{"formula": "H/GaN(0001) (adsorbed H outside the reacting site, 1 In atom in the nearest like top-layer site not bonded to it)", "case": "reaction NH2* + H* → NH3(g) (recombinative desorption) at two neighbouring top atoms (Ga-NH2 and Ga-H), H on three top atoms in four, 1.05 nm² cell", "xc": "transition-state theory on r2SCAN+rVV10", "remark": "this method missed its lab check on barriers; the products lie above the transition state", "decadic logarithm of the kinetic constant for passing over the barrier, k in s⁻¹, at 700 °C": 5.7, "decadic logarithm of the kinetic constant for passing over the barrier, k in s⁻¹, at 900 °C": 6.9, "decadic logarithm of the kinetic constant for passing over the barrier, k in s⁻¹, at 1100 °C": 7.7}
{"formula": "noncrystalline SiO2 surface with 4.1 OH per 100 Å²", "case": "etch step (*O)3SiF + HCl(g) + H2O(g) → (*O)2SiClF + *OH + H2O(g) (HCl breaking the Si-O back bond, with H2O as the proton's relay), at the Si that starts bonded to F at 1.58, O at 1.60, O at 1.61 and O at 1.63 Å, whose 1.63 Å bond breaks, 1.45 nm² cell", "xc": "transition-state theory on HSE06-D3(BJ)//r2SCAN+rVV10", "remark": "r2SCAN+rVV10 missed its lab check on barriers; a lower path may exist; one patch of a glass that a learned potential made; one site of one small amorphous model; the reference surface relaxed to a lower form; the surface is metastable, as it has a lower form", "log10 of the rate constant in s⁻¹ for reaction from the adsorbed state at 25 °C": -7.1, "log10 of the rate constant in s⁻¹ for reaction from the adsorbed state at 250 °C": 1.5, "log10 of the rate constant in s⁻¹ for reaction from the adsorbed state at 600 °C": 6.0}
{"formula": "H-terminated Al0.25Ga0.75N(000-1)", "case": "reaction Mg(C5H5)2(g) + H* → MgC5H5* + C5H6(g) (exchange with a surface group; the molecule's C atom bonds to the surface group's H atom, and the rest of the molecule stays on the surface) at a surface N atom, H on three top atoms in four, 1.04 nm² cell", "xc": "transition-state theory on r2SCAN+rVV10", "remark": "not checked against measurements; crowded by its periodic images; one random arrangement of the alloy", "log10 of the rate coefficient in s⁻¹ for the barrier crossing out of an intermediate at 700 °C": 5.4, "log10 of the rate coefficient in s⁻¹ for the barrier crossing out of an intermediate at 900 °C": 6.6, "log10 of the rate coefficient in s⁻¹ for the barrier crossing out of an intermediate at 1100 °C": 7.5}
{"formula": "otherwise H-terminated Si(001)-(2×1)", "case": "reaction Si4H10(g) → Si2H5* + Si2H5* (dissociative adsorption) at the two atoms of one dimer (bare Si and bare Si), 2.36 nm² cell", "xc": "transition-state theory on r2SCAN+rVV10", "remark": "this method missed its lab check on barriers; a lower path may exist", "log10 of the rate constant in s⁻¹ from the adsorbed state at 800 °C": 9.6, "log10 of the rate constant in s⁻¹ from the adsorbed state at 1000 °C": 10.2}
{"formula": "(0001)-oriented α-Al2O3 with a hydroxylated surface, 15.3 bridge-bonded OH per nm²", "case": "reaction O-H* + SiHCl3 → O-SiHCl2* + HCl (first ligand exchange), 1.37 nm² cell", "xc": "transition-state theory on ωB97M-V//r2SCAN+rVV10", "remark": "r2SCAN+rVV10 missed its lab check on barriers", "log10 of the rate constant in s⁻¹ from the adsorbed state at 300 °C": 7.1, "log10 of the rate constant in s⁻¹ from the adsorbed state at 400 °C": 7.8}
{"formula": "otherwise H-covered Ge(001)-(2×1) with an in-plane strain of −3.0%", "case": "reaction Cl* + H* → HCl(g) (recombinative desorption) at neighbouring atoms of two dimers in one row (Ge-Cl and Ge-H), 2.41 nm² cell", "xc": "transition-state theory on HSE06-D3(BJ)//r2SCAN+rVV10", "remark": "r2SCAN+rVV10 missed its lab check on barriers; a lower path may exist; the products lie above the transition state; the saddle may be that of another motion", "decadic logarithm of the kinetic constant for passing over the barrier, k in s⁻¹, at 300 °C": -3.2, "decadic logarithm of the kinetic constant for passing over the barrier, k in s⁻¹, at 400 °C": -0.6, "decadic logarithm of the kinetic constant for passing over the barrier, k in s⁻¹, at 500 °C": 1.4}
{"formula": "bare Rh(111) surface", "case": "reaction MoCl5 → MoCl4* + Cl* (dissociative adsorption), 0.99 nm² cell", "xc": "transition-state theory on r2SCAN+rVV10", "remark": "this method missed its lab check on barriers; r2SCAN+rVV10's magnetism here may be an artefact", "log10 of the rate constant in s⁻¹ from the adsorbed state at 100 °C": 10.6, "log10 of the rate constant in s⁻¹ from the adsorbed state at 200 °C": 11.1, "log10 of the rate constant in s⁻¹ from the adsorbed state at 300 °C": 11.4, "log10 of the rate constant in s⁻¹ from the adsorbed state at 400 °C": 11.6}
{"formula": "hydroxylated monoclinic ZrO2(-111), with 4.5 bridging OH per nm²", "case": "reaction O-Zr(C5H5)(NMe2)2* + O3 → O-Zr(NMe2)2(C5H5O3)* (oxidant's insertion; following O-H* + ZrCp(NMe2)3 → O-Zr(C5H5)(NMe2)2* + HNMe2; the grafted Zr is bonded to two O of the surface), 1.33 nm² cell", "xc": "transition-state theory on RPBE//r2SCAN+rVV10", "remark": "not checked against measurements; a higher saddle may lie on the way; an electron probably moves on adsorption; one determinant describes ozone poorly; the surface has already gained unpaired spins", "log10 of the rate constant in s⁻¹ from the adsorbed state at 100 °C": 3.6, "log10 of the rate constant in s⁻¹ from the adsorbed state at 200 °C": 5.7, "log10 of the rate constant in s⁻¹ from the adsorbed state at 300 °C": 7.1, "log10 of the rate constant in s⁻¹ from the adsorbed state at 400 °C": 8.0}
{"formula": "H-terminated Si(001)-(2×1) under −3.0% biaxial strain", "case": "reaction C (second layer) + Si (top layer) → C (top layer) + Si (second layer) (direct exchange between the top two layers; the two bonded atoms swap places directly, with no adatom or vacancy to help), 2.22 nm² cell", "xc": "transition-state theory on rev-vdW-DF2//r2SCAN+rVV10", "remark": "not checked against measurements", "decadic logarithm of the kinetic constant for passing over the barrier, k in s⁻¹, at 400 °C": -9.1, "decadic logarithm of the kinetic constant for passing over the barrier, k in s⁻¹, at 600 °C": -3.8, "decadic logarithm of the kinetic constant for passing over the barrier, k in s⁻¹, at 800 °C": -0.6, "decadic logarithm of the kinetic constant for passing over the barrier, k in s⁻¹, at 1000 °C": 1.7}
{"formula": "Ir(111) with a terrace F coverage of 3.9 nm⁻²", "case": "etch step *IrF3 + *F → IrF4(g) (the Ir is an adatom, and takes F from the terrace), 1.02 nm² cell", "xc": "transition-state theory on rev-vdW-DF2//r2SCAN+rVV10", "remark": "not checked against measurements; a higher saddle may lie on the way; a structure isn't fully relaxed; the products lie above the transition state", "decimal logarithm of the rate constant for surmounting the barrier (s⁻¹) at T = 25 °C": -0.9, "decimal logarithm of the rate constant for surmounting the barrier (s⁻¹) at T = 250 °C": 4.8, "decimal logarithm of the rate constant for surmounting the barrier (s⁻¹) at T = 600 °C": 7.9}
{"formula": "GaN(0001) with H background coverage around the reaction site", "case": "reaction NH2* + H* → NH* + H2(g) (elimination from an adsorbed fragment; the group's H leaves with the other site's H) at two neighbouring top atoms (Ga-NH2 and Ga-H), H on three top atoms in four, 1.05 nm² cell", "xc": "transition-state theory on HSE06-D3(BJ)//r2SCAN+rVV10", "remark": "not checked against measurements; the surface rearranged as it relaxed", "decadic logarithm of the kinetic constant for passing over the barrier, k in s⁻¹, at 700 °C": 3.7, "decadic logarithm of the kinetic constant for passing over the barrier, k in s⁻¹, at 900 °C": 5.4, "decadic logarithm of the kinetic constant for passing over the barrier, k in s⁻¹, at 1100 °C": 6.6}
{"formula": "otherwise clean Si(001)-2×1, with its top three layers of Ge", "case": "reaction H* + H* → H2(g) (recombinative desorption) at the two atoms of one dimer (Ge-H and Ge-H), 2.36 nm² cell", "xc": "transition-state theory on r2SCAN+rVV10", "remark": "this method missed its lab check on barriers; a higher saddle may lie on the way; other bonds change too; the surface rearranged as it relaxed", "decadic logarithm of the kinetic constant for passing over the barrier, k in s⁻¹, at 400 °C": -0.6, "decadic logarithm of the kinetic constant for passing over the barrier, k in s⁻¹, at 600 °C": 2.7, "decadic logarithm of the kinetic constant for passing over the barrier, k in s⁻¹, at 800 °C": 4.7, "decadic logarithm of the kinetic constant for passing over the barrier, k in s⁻¹, at 1000 °C": 6.2}
{"formula": "NH2/NH-terminated β-Si3N4(0001) (6.0 NH2 nm⁻², 6.0 NH nm⁻²)", "case": "reaction N-Hf(NH2)(NEtMe)2* + NH3 → N-Hf(NH2)2(NEtMe)* + HNEtMe (co-reactant's ligand exchange; following N-H* + Hf(NEtMe)4 → N-Hf(NEtMe)3* + HNEtMe and then N-Hf(NEtMe)3* + NH3 → N-Hf(NH2)(NEtMe)2* + HNEtMe; the grafted Hf is bonded to one NH and one NH2 of the surface), 1.50 nm² cell", "xc": "transition-state theory on r2SCAN+rVV10", "remark": "this method missed its lab check on barriers; the products lie above the transition state", "log10 of the rate constant in s⁻¹ from the adsorbed state at 300 °C": 5.9, "log10 of the rate constant in s⁻¹ from the adsorbed state at 400 °C": 6.9}
{"formula": "clean Si(001)-2×1", "case": "reaction PH3(g) → PH2* + H* (dissociative adsorption; PH2 goes to the Si atom and H to the Ga atom) at the two atoms of one dimer (bare Si and bare Ga), 2.36 nm² cell", "xc": "transition-state theory on r2SCAN+rVV10", "remark": "this method missed its lab check on barriers; the adsorbed state is at another site", "log10 of the rate constant in s⁻¹ from the adsorbed state at 400 °C": 4.5, "log10 of the rate constant in s⁻¹ from the adsorbed state at 600 °C": 6.4, "log10 of the rate constant in s⁻¹ from the adsorbed state at 800 °C": 7.6, "log10 of the rate constant in s⁻¹ from the adsorbed state at 1000 °C": 8.4}
{"formula": "non-crystalline HfO2 with 6.7 surface OH per nm²", "case": "reaction O-HfCl3* + H2O → O-HfCl2(OH)* + HCl (co-reactant's ligand exchange; following O-H* + HfCl4 → O-HfCl3* + HCl; the grafted Hf is bonded to one O and one OH of the surface), 1.19 nm² cell", "xc": "transition-state theory on RPBE//r2SCAN+rVV10", "remark": "r2SCAN+rVV10 missed its lab check on barriers; one patch of a glass that a learned potential made; the barrier may be largely the molecule's release from another site; the products lie above the transition state", "log10 of the rate constant in s⁻¹ from the adsorbed state at 300 °C": 7.5, "log10 of the rate constant in s⁻¹ from the adsorbed state at 400 °C": 8.2}
{"formula": "hydroxylated anatase-phase TiO2 (001), terminal OH site density 4.7 per nm²", "case": "reaction O-H* + (O)2TiCl2* → (O)3TiCl* + HCl (later ligand exchange; following O-H* + TiCl4 → O-TiCl3* + HCl and then O-H* + O-TiCl3* → (O)2TiCl2* + HCl; the grafted Ti is bonded to two O of the surface), 1.28 nm² cell", "xc": "transition-state theory on RPBE//r2SCAN+rVV10", "remark": "r2SCAN+rVV10 missed its lab check on barriers; may be largely strain", "decadic logarithm of the kinetic constant for passing over the barrier, k in s⁻¹, at 100 °C": -5.7, "decadic logarithm of the kinetic constant for passing over the barrier, k in s⁻¹, at 200 °C": -2.1, "decadic logarithm of the kinetic constant for passing over the barrier, k in s⁻¹, at 300 °C": 0.3, "decadic logarithm of the kinetic constant for passing over the barrier, k in s⁻¹, at 400 °C": 1.9}
{"formula": "SnF4(001) surface", "case": "ligand transfer F* + Al(CH3)3 → CH3* + AlF(CH3)2, which hands CH3 to a top Sn atom (originally bonded to 6 F), 1.65 nm² cell", "xc": "transition-state theory on r2SCAN+rVV10", "remark": "this method missed its lab check on barriers; a higher saddle may lie on the way; a lower path may exist; its electronic state is in doubt", "log10 of the rate constant (s⁻¹) from the adsorbed state at 150 °C": 8.4, "log10 of the rate constant (s⁻¹) from the adsorbed state at 250 °C": 9.1, "log10 of the rate constant (s⁻¹) from the adsorbed state at 350 °C": 9.6}
{"formula": "Co(0001) with 4.8 Br per nm² on its terrace", "case": "etch step *CoBr + *Br → CoBr2(g) (the Co is an adatom, and takes Br from the terrace), 0.84 nm² cell", "xc": "transition-state theory on rev-vdW-DF2//r2SCAN+rVV10", "remark": "not checked against measurements; the products lie above the transition state", "decimal logarithm of the rate constant for surmounting the barrier (s⁻¹) at T = 25 °C": 11.6, "decimal logarithm of the rate constant for surmounting the barrier (s⁻¹) at T = 250 °C": 11.9, "decimal logarithm of the rate constant for surmounting the barrier (s⁻¹) at T = 600 °C": 12.1}
{"formula": "AlN(0001) (top-layer Al sites: 75% Al-OH, 25% Al-H2O)", "case": "etch step *Al + *OH + HF(g) + NH3(g) → *Al-F + H2O(g) + NH3(g) (HF turning OH into H2O, with NH3 as the proton's relay), 1.00 nm² cell", "xc": "transition-state theory on r2SCAN+rVV10", "remark": "not checked against measurements; a barrierless path may exist; a higher saddle may lie on the way; other bonds change too; the polar slab has an unscreened field; the products lie above the transition state; the saddle covers only a later part of the step; the surface is metastable, as it has a lower form", "log10 of the barrier-crossing rate constant in s⁻¹ from the path's initial state at 25 °C": 1.3, "log10 of the barrier-crossing rate constant in s⁻¹ from the path's initial state at 250 °C": 6.5, "log10 of the barrier-crossing rate constant in s⁻¹ from the path's initial state at 600 °C": 9.2}
{"formula": "amorphous InGaZnO4 with 6.9 OH per nm²", "case": "reaction O-SnMe3* + H2O → O-SnMe2(OH)* + CH4 (co-reactant's ligand exchange; following O-H* + SnMe4 → O-SnMe3* + CH4; the grafted Sn is bonded to one O of the surface), 1.16 nm² cell", "xc": "transition-state theory on rev-vdW-DF2//r2SCAN+rVV10", "remark": "r2SCAN+rVV10 missed its lab check on barriers; a lower path may exist; one patch of a glass that a learned potential made", "log10 of the rate constant in s⁻¹ from the adsorbed state at 300 °C": 1.3, "log10 of the rate constant in s⁻¹ from the adsorbed state at 400 °C": 2.9}
{"formula": "W(110) with a terrace Br coverage of 3.5 nm⁻²", "case": "etch step *WBr2 + *Br → WBr3(g) (the W is an adatom, and takes Br from the terrace), 1.13 nm² cell", "xc": "transition-state theory on r2SCAN+rVV10", "remark": "not checked against measurements; the products lie above the transition state", "decimal logarithm of the rate constant for surmounting the barrier (s⁻¹) at T = 25 °C": -7.5, "decimal logarithm of the rate constant for surmounting the barrier (s⁻¹) at T = 250 °C": 1.2, "decimal logarithm of the rate constant for surmounting the barrier (s⁻¹) at T = 600 °C": 5.8}